First-principles data

r²SCAN gives Ag3SrTa3O10 in Fmm2 a formation energy from the elements of -2.4 eV/atom.

r²SCAN predicts that Pr4As3 in I-43d has a formation energy from the elements of -1.5 eV/atom.

r²SCAN predicts that trigonal CaMg2SbAs in P3m1, #156 has a formation energy from the elements of -1.0 eV/atom.

r²SCAN predicts that trigonal Rb3NaCr2O8 in P-3m1, #164 (spin polarization neglected) has a formation energy from the elements of -2.1 eV/atom.

r²SCAN predicts that tetragonal CaAu2Si2 in I4/mmm, #139 has a formation energy from the elements of -0.5 eV/atom.

r²SCAN predicts that TaFeP in Pnma has a formation energy from the elements of -0.7 eV/atom.

GGA-PBE predicts that monoclinic ZnZrN2 in P21/c, #14 has a formation energy from the elements of -0.8 eV/atom.

r2SCAN+rVV10 gives CsCeCuS3 in Cmcm a formation energy from the elements of -1.6 eV/atom.

vdW-DF-cx gives PbZrO3 in R3c a formation energy from the elements of -2.6 eV/atom.

r²SCAN predicts that orthorhombic RbCuO2 in Cmcm, #63 has a formation energy from the elements of -1.1 eV/atom.

r2SCAN+rVV10 gives BaSr4In2Bi in I4/mcm a formation energy from the elements of -0.7 eV/atom.

GGA-PBE gives hexagonal Ce2TcSi3 in P6/mmm, #191 a formation energy from the elements of -0.6 eV/atom.